When osmium replacing iron (Os_{Fe}) (site 2 of 3) in Fe6GaSi (P4/mmm, no. 123) (dopant: Os, 4.17%) is calculated with DFT (PBEsol), the lattice constant a is 3.959 Å, the lattice constant c is 5.653 Å, the mean distance from the doped site to its 8 nearest neighbours is 2.487 Å and the change in volume per atom is 1.016 %.
We ran rVV10 on selenium replacing sulfur (Se_{S}) in AgHS (Aem2, no. 39) (substitution level 1/8) and found that its lattice constant a is 4.927 Å, its lattice constant b is 7.485 Å, its lattice constant c is 6.255 Å, its mean distance from the doped site to its nearest neighbour is 1.505 Å and its change in volume per atom is 2.022 %.